First-principles data

r2SCAN+rVV10 gives TiSnWO7 (P-1) a formation enthalpy of -2.5 eV/atom. a photovoltaic cell's simulation (drift-diffusion, with HSE06's gap and AMSET on r2SCAN's bands) gives SSe7Zn8 (C2) a power conversion efficiency under 520 nm laser illumination of 61.1 %, a FF under 520 nm laser irradiation of 85 %, a J_sc/P_in (520 nm laser) of 388 mA/W and an open-circuit voltage (V_OC) at a laser wavelength of 520 nm of 1.86 V.